Computed values

MACE-MPA-0 (machine-learned potential) predicts that the Au-Cu-Sn compound AuCuSn2 (space group Pnnm) has a Voigt–Reuss–Hill shear modulus of 20.12 GPa, an E_Hill of 55.34 GPa, a Poisson's ratio (Voigt–Reuss–Hill average) of 0.375, a polycrystalline longitudinal sound velocity of 3.247 km s⁻¹, a polycrystalline shear wave velocity of 1.453 km s⁻¹ and a θD from the mean sound velocity of 175.0 K.
GFN1-xTB (tight binding) predicts that In5P4As (space group R3m) has a Voigt–Reuss–Hill shear modulus of 22.65 GPa, an E_Hill of 60.82 GPa, an elastic constant C11 of 99.57 GPa, an elastic constant C12 of 49.77 GPa, an elastic constant C13 of 44.17 GPa and an elastic constant C33 of 105.5 GPa.
DFT-PBEsol predicts that WPN (space group P3m1) has a Voigt–Reuss–Hill shear modulus of 150.6 GPa, an E_Hill of 378.9 GPa, a ΔH_mix relative to WN2 (P-6m2) and WP2 (P-6m2) of -64.30 meV atom⁻¹, a Poisson's ratio (Voigt–Reuss–Hill average) of 0.258, a polycrystalline longitudinal sound velocity of 6.655 km s⁻¹ and a polycrystalline shear wave velocity of 3.799 km s⁻¹.
DFT-PBEsol gives hafnium tungsten oxide (HfWO5) (space group Pmc2_1) a Voigt–Reuss–Hill shear modulus of 13.43 GPa, an E_Hill of 32.64 GPa, a Poisson's ratio (Voigt–Reuss–Hill average) of 0.215, a polycrystalline longitudinal sound velocity of 2.456 km s⁻¹, a polycrystalline shear wave velocity of 1.479 km s⁻¹ and a θD from the mean sound velocity of 189.1 K.
SevenNet-l3i5 (machine-learned potential) gives MgBiSbO6 (space group P4_2nm) a Voigt–Reuss–Hill shear modulus of 66.91 GPa, an E_Hill of 171.9 GPa, a highest Γ-point phonon frequency of the simulation cell of 670.9 cm^-1, a ΔH_mix relative to MgBi2O6 (P42/mnm) and MgSb2O6 (P42/mnm) of 3.413 meV atom⁻¹, a Poisson's ratio (Voigt–Reuss–Hill average) of 0.284 and a polycrystalline longitudinal sound velocity of 5.784 km s⁻¹.
DFT-PBEsol gives palladium platinum sulfide (PdPtS2) (space group I4_122) a Voigt–Reuss–Hill shear modulus of 26.45 GPa, an E_Hill of 74.33 GPa, a highest Γ-point phonon frequency of the simulation cell of 448.1 cm^-1, a ΔH_mix relative to PtS (P42/mmc) and PdS (P42/mmc) of -0.812 meV atom⁻¹ and a Poisson's ratio (Voigt–Reuss–Hill average) of 0.405.
PET-OMat-S+D3(BJ) (machine-learned potential) predicts that Si2GeN4 (space group P2_1/m) has a Voigt–Reuss–Hill shear modulus of 101.6 GPa, an E_Hill of 263.6 GPa and a ΔH_mix relative to Ge3N4 (P63/m) and Si3N4 (P63/m) of 8.419 meV atom⁻¹.
PET-OMAD-S (machine-learned potential) predicts that yttrium scandium indium nitride (YScIn2N4) (space group Cm) has a Voigt–Reuss–Hill shear modulus of 97.75 GPa, an E_Hill of 246.3 GPa and a Poisson's ratio (Voigt–Reuss–Hill average) of 0.260.
SevenNet-0 (machine-learned potential) predicts that In2PSb (space group R3m) has a Voigt–Reuss–Hill shear modulus of 11.82 GPa, an E_Hill of 32.14 GPa, an elastic constant C11 of 54.38 GPa, an elastic constant C12 of 29.15 GPa, an elastic constant C13 of 29.00 GPa and an elastic constant C33 of 62.62 GPa.
PET-MAD-S 1.6 (machine-learned potential) gives the Cu-Zn compound Cu6Zn (space group R-3m) a Voigt–Reuss–Hill shear modulus of 49.93 GPa, an E_Hill of 132.6 GPa, an elastic constant C11 of 212.2 GPa, an elastic constant C12 of 87.16 GPa, an elastic constant C13 of 80.13 GPa and an elastic constant C33 of 232.2 GPa.
PET-MAD-S 1.6 (machine-learned potential) predicts that hafnium zirconium tungsten nitride (Hf2ZrW3N6) (space group P3) has a Voigt–Reuss–Hill shear modulus of 156.3 GPa, an E_Hill of 396.1 GPa, a highest Γ-point phonon frequency of the simulation cell of 709.1 cm^-1, a ΔH_mix relative to HfWN2 (P-6) and ZrWN2 (P-6) of 1.777 meV atom⁻¹, a Poisson's ratio (Voigt–Reuss–Hill average) of 0.267 and a polycrystalline longitudinal sound velocity of 6.179 km s⁻¹.
SevenNet-l3i5 (machine-learned potential) predicts that RuGeO4 (space group Cmmm) has a Voigt–Reuss–Hill shear modulus of 85.31 GPa, an E_Hill of 227.2 GPa, a Poisson's ratio (Voigt–Reuss–Hill average) of 0.331, a polycrystalline longitudinal sound velocity of 7.305 km s⁻¹, a polycrystalline shear wave velocity of 3.669 km s⁻¹ and a θD from the mean sound velocity of 561.6 K.